| formula | space group | system | functional | remark | result |
|---|---|---|---|---|---|
| low-density amorphous InGaZnO4 (5.24 g/cm³) | - | Zn atom (bonded to 4 O; 3.86 Å from the defect) at an O vacancy holding one H (charge -1; as H on metal; the missing O was bonded to 1 In, 1 Ga and 1 Zn; nearest metals In at 1.5 Å, Ga at 1.7 Å, Zn at 1.9 Å, Zn at 3.4 Å and Zn at 3.4 Å) | LAK on r2SCAN geometries | such values missed their lab check; a learned potential made the glass; metals trap two of the electrons, and in HSE06 such forms are almost never as stable as charge +1 | quadrupole coupling C_Q of ⁶⁷Zn -22.6 MHz |
| beryllium-doped HfO2, monoclinic P21/c polymorph, 3.12% cation-site substitution, 1.56% of O sites vacant as compensation | - | epitaxially strained to the (111) plane of the polar phase at 0% biaxial strain, in its own lowest-energy orientation, single Hf31BeO63 SQS | r2SCAN+rVV10 | the monoclinic phase is strongly distorted | effective coordination number of Be 3.0; mean bond length of Be 1.564 Å; effective coordination number of Hf 6.2; mean bond length of Hf 2.109 Å; effective coordination number of O 3.1; mean bond length of O 2.086 Å |
| a-SiO2 (4.1 OH/nm²) | - | reaction [C5H9O2]* + Hf(NMe2)4 → NMe2* + [C5H9O2]Hf(NMe2)3 (Hf(NMe2)4 = tetrakis(dimethylamido)hafnium) at a full inhibitor layer of pivalic acid (bound by tBuCOOH + OH* → C5H9O2* + H2O; 2.8 per nm²), less one molecule per cell,, cell footprint 1.45 nm² | rev-vdW-DF2//r2SCAN+rVV10 | not checked against measurements; an unconfirmed saddle; one patch of a glass that a learned potential made; the slab has a lower form | transition-state energy (relative to the separated reactants) 0.51 eV; activation barrier (from the adsorbed state) 1.36 eV |
| free-standing ZrO2 slab (parent phase: polar orthorhombic Pca21, orientation: (101), cation layers: 8) | - | polarization along c, per 37 Å² cell: 1 H2O on each side, 1 H⁺ removed from the positive side and added to the negative side | r2SCAN on r2SCAN+rVV10 geometries | not checked against measurements | surface energy (mean of both faces, relative to the crystal and free H2O at 0 K) 0.85 J/m²; energy relative to the bulk monoclinic (P21/c) phase and free H2O at 0 K 295.6 meV per cation; energy of the crystal that it was cut from relative to the bulk monoclinic (P21/c) phase 50.0 meV per cation; energy change from the bare film (per cell, taking up H2O, negative if favorable) -4.870 eV |
| protonolysis reaction SiCl4(g) + CH3CH(CH3)OH(g) → SiCl3OCH(CH3)2(g) + HCl(g) | - | - | ωB97M-V//ωB97X-D3(BJ) | this method missed its lab check on activation energies; part of the path wasn't followed, so the barrier may be higher | activation enthalpy at 298 K (from separated reactants, singlet path) 53.0 kJ/mol |
| Li and Y co-doped wurtzite ZnO (4.17% and 4.17% of cation sites, respectively) | - | σ = 0, single SQS configuration, Zn44Li2Y2O48 | PBEsol | not checked against measurements | static permittivity perpendicular to c (at fixed strain) 9.74; static permittivity along c (at fixed strain) 11.12 |
| Rh | Fm-3m | in tension along [110], other stresses relaxed | r2SCAN | - | transverse strain (along [001], at 1% tensile strain) -0.4 %; transverse strain (along [001], at 2.5% tensile strain) -1.0 %; transverse strain (along [001], at 5% tensile strain) -2.0 %; transverse strain (along [001], at 7.5% tensile strain) -3.3 %; transverse strain (along [001], at 8.8% tensile strain) -3.9 %; transverse strain (along [001], at 10% tensile strain) -4.6 % |
| H-covered Si(001)-2×1 | - | reaction GeCl2(g) + H* → GeHCl2* (insertion in a surface bond) at a surface Si atom, 2.36 nm² cell | r2SCAN+rVV10 | its k-points omit Γ, so the gap may be too wide | highest occupied level of the slab (before the step, relative to vacuum) -5.38 eV; lowest unoccupied level of the slab (before the step, relative to vacuum) -3.40 eV |
| reaction Ir(EtCp)(cod)* + O* → Ir(cod)* + cyclo[C(CH2CH3)(O)CHCHCHCH]* on Ir(111) | - | cod: 1,5-cyclooctadiene | RPBE//rev-vdW-DF2 | DFT didn't follow the whole path | activation barrier from the separately adsorbed reactants 0.96 eV |
| aqueous conversion of [La(NO3)(H2O)7]²⁺ (square antiprismatic, singlet, ligand bound by 1 O) to [La(NO3)(H2O)7]²⁺ (capped square antiprismatic, singlet, ligand bound by 2 O) | - | ligand, in any protonation state: nitrate | ωB97M-V/SMD//B3LYP-D4 with no outer waters | not checked against measurements | standard Gibbs energy change at 25 °C -10.4 kJ/mol |
| NiSi | Pnma | Cl trapped at a vacancy of Ni, Cl next to 5 Ni and 1 Si, one Si atom moved from its own site to a site of Ni, including the vacancy's formation, Cl taken from HCl with release of H2, removed Ni referred to the pure element | r2SCAN | not checked against measurements | solution energy (without zero-point energy) 5.65 eV; solution energy (with zero-point energy) 5.64 eV |
| [Mn(C3H4N2)(H2O)5]2+ in water | - | octahedral, sextet, ligand bound by 1 ring N, protonated at ring N; ligand, in any protonation state: pyrazole | ωB97M-V/SMD//B3LYP-D4 with 12 explicit outer waters | - | total intrinsic atomic orbital charge on the outer waters 0.51 e |
| zinc-blende AlP | F-43m, #216 | arsenic interstitial (As_i) | r2SCAN with HSE06 band edges | a lower state may be missing; the guest may have taken a host atom's site | highest stable charge 3 e |
| AlZr | Cmcm, #63 | 0.2 at.% Al-rich | RPBE + transition-state theory with r2SCAN vibrations | the same calculation in r2SCAN missed its lab check on diffusion in compounds; a lower path may exist | Arrhenius activation energy at 300 °C of the net-transport (not tracer) diffusivity of whole formula units (along b) 3.66 eV; log10 of the net-transport (not tracer) diffusivity of whole formula units in cm²/s at 100 °C (along b) -52.7; log10 of the net-transport (not tracer) diffusivity of whole formula units in cm²/s at 300 °C (along b) -35.5; log10 of the net-transport (not tracer) diffusivity of whole formula units in cm²/s at 400 °C (along b) -30.7 |
| regular Ge-Ge bond near the GeO2/Ge(001) interface | - | 1.1 Å into the Ge from interface 1, total charge 0, reaction: Ge-Ge + HF → Ge-F + H-Ge | HISS | one path at one site in one model; not checked against measurements | energy of the initial state relative to the neutral site alone and HF in the gas -0.12 eV; energy of the transition state relative to the neutral site alone and HF in the gas 2.66 eV; energy of the final state relative to the neutral site alone and HF in the gas 1.28 eV |
| homoepitaxial Au adatom on Au(111) under 1.5% biaxial compressive strain | - | - | transition-state theory on r2SCAN+rVV10 | not checked against measurements | rate per path of hopping in the easiest direction (25 °C) 2.3e+10 s⁻¹; rate per path of hopping in the easiest direction (100 °C) 5.1e+10 s⁻¹ |